First-principles data

r2SCAN+rVV10 run on SiH(NMe2)3 adsorbed on hydroxylated wurtzite ZnO(0001), with 5.6 bridging OH per nm², molecular adsorption, coverage 0.92 nm⁻² (remark: the slab has an unscreened polarization field; a bond of the surface opens) finished: shortest bond from adsorbate N to surface Zn = 2.08 Å, shortest bond from adsorbate Si to surface O = 1.75 Å, largest change in Si-N bond length on adsorption = 0.212 Å, largest change in C-N bond length on adsorption = 0.033 Å, largest change in Si-H bond length on adsorption = 0.022 Å